Simulation summary

Q: What does ωB97X-D3(BJ) give for gaseous Sn(OAc)2 (name: bis(acetato)tin)?
A: The center-to-ligand d_min(Sn–O) is 2.168 Å, the longest center-to-ligand Sn–O distance is 2.328 Å, the smallest O–Sn–O bond angle is 58 deg and the maximum O-Sn-O angle is 125 deg.